Calculated properties

At the PBEsol level, cubic Ti3Zn (#223) shows a Poisson's ratio (Hill average) of 0.258, a longitudinal speed of sound in a polycrystal of 6.235 km/s, a transverse speed of sound in a polycrystal of 3.562 km/s and an elastic Debye temperature of 472.8 K.